DFT results

PBE0-D3(BJ) predicts that gaseous Sr(Me-amd)2 (Me-amd: N,N'-dimethylacetamidinato) has a molecular dipole of 0.02 D, a HOMO eigenvalue of -5.18 eV, a theoretical E_LUMO − E_HOMO of 4.66 eV, a zero-point vibrational correction of 683.8 kJ/mol, a standard entropy S° at 298 K of 578 J/(mol K) and a calculated harmonic wavenumber of the strongest IR absorption band of 1574 cm⁻¹.
r2SCAN gives an extra Mg atom in hydrogenated amorphous silicon, with 10% H (charge 0, mean over cells' lowest sites) (remark: this method missed its lab check; a learned potential made the glass) a NN distance around Mg of 2.60 Å.
scalar-relativistic MP2 gives a pair of neutral Ne and V atoms in vacuum (vs. Ecm, classical scattering on the repulsive part of V(r), lowest state found) (remark: not checked against measurements) a cross section for momentum transfer at an energy of 100 eV of 2.56 Å², a cross section for momentum transfer at an energy of 300 eV of 1.36 Å², a cross section for momentum transfer at an energy of 1000 eV of 0.654 Å² and a cross section for momentum transfer at an energy of 3000 eV of 0.283 Å².
optB88-vdW//rev-vdW-DF2 predicts that L12 Zn₃Ti (space group Pm-3m) (remark: not checked against measurements) has a ΔfH at T = 298 K within the harmonic approximation of -0.204 eV/atom.
PBE0-D3(BJ)/SMD//B3LYP-D4 with 12 explicit outer waters gives the aqueous half-reaction [SnF2(OH)4]²⁻ + 2 H⁺ + 2 e⁻ ⇌ [SnF2(OH)2]²⁻ + 2 H2O (remark: the method's mean absolute error on like measurements is 0.19 V) a standard redox potential (vs. SHE) of 0.08 V.
HSE06 (partly with r²SCAN force constants) + T-matrix and Boltzmann transport predicts that indium-site tin in zinc-blende InP (defect charge +1, conc. 1E20 cm-3, temp. 300 K, relaxation-time approx., w/o free-carrier scattering) (remark: the same calculation in r2SCAN missed its lab check on dopants that give free carriers; the defect's scattering is probably a little low) has a phonon frequency at 50% thermal conductivity accumulation of 1.5 THz and a phonon mean free path at 50% cumulative thermal conductivity of 730 nm.
PBE0-D3(BJ)//ωB97X-D3(BJ) predicts that gaseous Ru(C4H6) (name: (butadiene)ruthenium) (remark: not checked against measurements) has a vertical ionization energy of 6.36 eV, an adiabatic ionization energy of 6.29 eV, an EA_v of 0.35 eV, an adiabatic electron affinity Eea of 0.38 eV and a negative-ion vertical detachment energy of 0.36 eV.
r²SCAN + one-dimensional multiphonon theory with HSE06 coupling predicts that silicon-site yttrium in low quartz (SiO₂) (N↑ − N↓ equivalent to 2 μB at q = +1 and 1 μB at q = 0) (remark: it has rearranged away from the named sites; the same atoms are lower as another defect; from an extrapolated curve; other routes probably dominate; such values missed their lab check badly, and real capture can be far faster) has a σp(T = 300 K) for direct multiphonon capture of a hole at a defect of charge 0 of 3.8e-17 cm².
ωB97M-V//ωB97X-D3(BJ) predicts that the gas-phase dissociative ionization e⁻ + CH2FCH=CH2 → allyl⁺ + F + 2 e⁻ (parent molecule: 3-fluoropropene, allyl: allyl radical) has a reaction threshold energy from thermochemistry at 0 K of 12.18 eV.
ωB97M-V//ωB97X-D3(BJ) gives gaseous RuF2⁺ (quartet, cation of: ruthenium difluoride) a ΔE_elec(sextet − quartet) of 0.47 eV.
r2SCAN gives P incorporated on an interfacial Ni lattice site in a commensurate NiAl(110)/Ru(0001) heterostructure (0.93 nm² of interface per solute atom, supercell with 8:15 surface cells, rotation angle 30°, in-plane strains in Ru of -0.2% and -2.2%) (remark: not checked against measurements; an idealized interface, with no sites tried inside the Ru) a segregation energy at the most stable site, relative to a substitutional site in bulk NiAl (negative = favorable segregation) of -2.21 eV.
RPBE predicts that the (211) twin interface in beta-tin (remark: not checked against measurements; a lower structure may exist; the work of separation may be too high; the cut leaves faces that lie above the crystal's plain ones; may depend on the cell's size) has a work of separation, W_sep of 0.62 J m-2.